Calculated properties

crystal; space group; system; method; remark; result
CdZn5O6; Pmm2; +2.4% biaxial strain in the (001) plane; DFT-PBE; doubtful: the gap is so narrow that the bands may be inverted; directional harmonic mean hole mass ⟨1/mh*⟩⁻¹ 0.200 m0
Cu2Zn3O5; Imm2; -; AM05; -; net magnetic moment μ 0.00 μB per atom
gallium vanadium germanide GaVGe₂; #160; -; PBE+D3(BJ); -; "cell parameter a 2.810 angstrom; unit-cell parameter c 28.59 angstrom; crystal density 6.778 g/cm3; average nearest-neighbour interatomic distance 2.701 angstrom; minimum first-shell distance around Ge 2.673 angstrom; longest Ge bond length in the first coordination shell 3.247 angstrom"
TiS₂ (titanium disulphide); #164; -; DFT (LDA); -; "near-Fermi-level density of states (DOS, window half-width ≈ 0.2 eV) 0.211 states/eV per atom; ⟨vF⟩ 3.950 10⁵ m/s"
Al₄C₂Sn; #160; at 8 GPa; PBE+D3(BJ); -; near-Fermi-level density of states (DOS, window half-width ≈ 0.2 eV) 0.229 states/eV per atom
Ru2GaBi; P21; -; DFT (r2SCAN); -; theoretical bandgap energy 0.00 eV
Li3InF6; Fm-3m; -; GLLB-SC; doubtful; directional harmonic mean hole mass ⟨1/mh*⟩⁻¹ 2.523 m0
Nb₂Ti₂Se₅Te₃; #6; -; PBE+D3(BJ); -; formation energy per atom -0.77 eV atom⁻¹